DFT results

| Crystal | Space group | Functional | Remark | ΔH_mix relative to RbKCd2P2 (P-3m1) and RbKCd2As2 (P-3m1) [meV per atom] |
|---|---|---|---|---|
| Rb3K3Cd6As5P | P31m | LAK | doubtful: it includes the strain energy of another functional's geometry | 0.940 |